DFT results

PET-OMat-S (machine-learned potential) run on CoCu₃Sn₆ (space group P2₁/c) finished: bulk elastic modulus = 72 GPa
MACE-MPA-0 (machine-learned potential) run on Ta₄TiC₅ (space group Immm) finished: bulk elastic modulus = 352 GPa
SevenNet-0 (machine-learned potential) run on SrAg₅In (space group I4̄m2) finished: bulk elastic modulus = 61 GPa
PBEsol run on Cu2HfS2Se (space group C2/m) finished: bulk elastic modulus = 54 GPa
PBEsol run on Pt₂Cu₃ (space group P4₂/m) finished: bulk elastic modulus = 212 GPa
PBEsol run on Y5CuGa4 (space group P4/mmm) finished: bulk elastic modulus = 73 GPa
PET-OMat-S (machine-learned potential) run on ordered Mg₀.₅Zn₀.₅Se (space group Pna2₁) finished: bulk elastic modulus = 50 GPa
HSE06 run on Sr₂PtAuAl₁₂ (space group I4/mmm) finished: bulk elastic modulus = 78 GPa